DFT results

| formula | symmetry | observed | theory | remark | formation enthalpy [eV/atom] |
|---|---|---|---|---|---|
| hexagonal Os2BC | P-6m2, no. 187 | - | DFT-PBEsol | - | 0.28 |
| triclinic ZnPb4S4Se | P1, no. 1 | - | N12 | doubtful: it includes the strain energy of another functional's geometry | -0.43 |
| PtIrCu2Al2 | Fmm2 | - | r²SCAN+SOC | - | -0.15 |
| orthorhombic Cu2ZnGeS3Te | Aem2, no. 39 | - | DFT-PBEsol | - | -0.36 |
| monoclinic K2In2S3Te | C2, no. 5 | - | PET-OMat-S (machine-learned potential) | - | -0.86 |
| tetragonal bismuth arsenate (BiAsO4) | I4_1/a, no. 88 | BiAsO4 (phase not stated): formation enthalpy -795.21 kJ/mol (298.15 K) | DFT-r2SCAN | - | -1.47 |
| cubic Sc2Pt6B | Fm-3m, no. 225 | - | SCAN | doubtful: it includes the strain energy of another functional's geometry | -1.09 |
| rhombohedral SrGeCl6 | R-3m, no. 166 | - | PET-MAD-S 1.6 (machine-learned potential) | - | -1.59 |
| rhombohedral KAgCl3 | R-3c, no. 167 | - | SCAN | doubtful: it includes the strain energy of another functional's geometry | -1.26 |
| tetragonal IrNi4 | I4/mmm, no. 139 | - | r²SCAN+rVV10 | doubtful | 0.06 |
| CsRbNiI5 | Imm2 | - | optPBE-vdW | doubtful: it includes the strain energy of another functional's geometry | -1.13 |
| orthorhombic Sc2Ni4SiGeC2 | Amm2, no. 38 | - | r²SCAN+rVV10 | - | -0.49 |
| orthorhombic LaCoRhPt3 | Imma, no. 74 | - | vdW-DF-cx | not the ground state; doubtful: it includes the strain energy of another functional's geometry | -0.51 |
| tetragonal Ti2Mo2AgCu5 | P4mm, no. 99 | - | DFT-PBEsol | - | 0.06 |
| monoclinic Ni3Cu7 | C2/m, no. 12 | - | vdW-DF2 | doubtful: it includes the strain energy of another functional's geometry | 0.10 |
| trigonal TiRuPd2Si5 | P3m1, no. 156 | - | PET-OMat-S (machine-learned potential) | - | -0.36 |
| Hf3Sb4 | I4/mmm | - | DFT-r2SCAN | - | -0.44 |
| LiNbRhGa | F-43m | - | DFT-HSE06 | - | -0.67 |
| rhombohedral Cd3ZnS3Se | R3m, no. 160 | - | DFT (LDA) | doubtful: it includes the strain energy of another functional's geometry | -0.60 |
| tetragonal FeCo2Pd | P4/mmm, no. 123 | - | DFT-PBEsol | - | 0.04 |
| PdInSn | R3m | - | DFT-r2SCAN | - | -0.19 |
| AsS2 | C2/m | - | HSE06+D3(BJ) | - | -0.14 |
| triclinic Ag2HgSiSeTe3 | P1, no. 1 | - | DFT-HSE06 | doubtful: it includes the strain energy of another functional's geometry | -0.15 |
| trigonal CuAlF6 | P-3, no. 147 | - | DFT-PBEsol | doubtful | -2.45 |
| LuAgMo2O8 | P-3m1 | - | DFT-PBEsol | - | -2.10 |
| monoclinic CaHfSiO5 | C2/c, no. 15 | - | MS2 | doubtful: it includes the strain energy of another functional's geometry | -3.37 |
| tetragonal PbMgS2 | I-42d, no. 122 | - | DFT-PBEsol | - | -0.82 |
| VZr5C6 | C2/m | - | DFT-HSE06 | doubtful: it includes the strain energy of another functional's geometry | -0.85 |
| monoclinic Sn4Se3S | C2, no. 5 | - | PET-OMat-S (machine-learned potential) | - | -0.30 |
| tetragonal V4GaB | P4/mcc, no. 124 | - | DFT-r2SCAN | - | -0.38 |
| monoclinic Tl3Bi3Te5Se | Cm, no. 8 | - | DFT-PBEsol | - | -0.27 |
| tetragonal Rb2HgSnSe4 | I-42m, no. 121 | - | DFT-HSE06 | - | -0.83 |